Calculated properties

When CuAgHf₂ [No. 123] is calculated with DFT-PBEsol, the density of states within about 0.2 eV of the Fermi energy is 1.022 states/eV per atom, the mean Fermi velocity ⟨vF⟩ is 4.256 10⁵ m/s, the unscreened plasma energy averaged over polarisation directions is 5.920 eV, the ħω_p,ab is 6.437 eV, the ωp ∥ c is 4.721 eV and the product of resistivity and electron mean free path, averaged over directions is 7.017 10⁻¹⁶ Ω m².
When Al₂IrNb [No. 123] is calculated with DFT-r2SCAN, the density of states within about 0.2 eV of the Fermi energy is 0.260 states/eV per atom, the mean Fermi velocity ⟨vF⟩ is 6.741 10⁵ m/s, the GH is 103.2 GPa, the isotropic Young's modulus in the Voigt–Reuss–Hill (VRH) scheme is 262.1 GPa, the single-crystal elastic constant C11 is 362.3 GPa and the single-crystal elastic constant C12 is 96.76 GPa.
We ran AM05 on RhAl [P42/mmc] and found that its density of states within about 0.2 eV of the Fermi energy is 0.674 states/eV per atom.
When Au₃Nb [No. 59] is calculated with AM05, the density of states within about 0.2 eV of the Fermi energy is 0.370 states/eV per atom.
When Zn7Rh [Fm-3m] is calculated with DFT-PBEsol (remark: doubtful), the density of states within about 0.2 eV of the Fermi energy is 0.319 states/eV per atom.
When CuAl₂Mo [No. 123] is calculated with DFT-HSE06, the density of states within about 0.2 eV of the Fermi energy is 0.453 states/eV per atom.
We ran DFT-PBEsol on Ga₄CuIr [No. 123] and found that its density of states within about 0.2 eV of the Fermi energy is 0.451 states/eV per atom, its GH is 24.29 GPa, its isotropic Young's modulus in the Voigt–Reuss–Hill (VRH) scheme is 68.04 GPa, its single-crystal elastic constant C11 is 144.1 GPa, its single-crystal elastic constant C12 is 85.92 GPa and its single-crystal elastic constant C13 is 107.1 GPa.
We ran r2SCAN-L on Heusler NbRu2Ga [Fm-3m] and found that its density of states within about 0.2 eV of the Fermi energy is 0.058 states/eV per atom.
When WB₂ [No. 166] is calculated with r2SCAN-L, the density of states within about 0.2 eV of the Fermi energy is 0.127 states/eV per atom.
When WDyO₄ [No. 65] is calculated with PBEsol+U, the density of states within about 0.2 eV of the Fermi energy is 0.164 states/eV per atom, the DOS spin polarization near EF is -72.57 % and the highest spin magnetic moment among all atomic sites is 4.908 μB.
We ran AM05 on Rh₃Zr [No. 221] (same cell size and shape as TiRh₃) and found that its density of states within about 0.2 eV of the Fermi energy is 0.812 states/eV per atom and its mean Fermi velocity ⟨vF⟩ is 4.726 10⁵ m/s.
We ran LDA (VWN) on InPt₂Zn [No. 25] ((010)-plane biaxial strain: +1%) and found that its density of states within about 0.2 eV of the Fermi energy is 0.279 states/eV per atom and its mean Fermi velocity ⟨vF⟩ is 10.13 10⁵ m/s.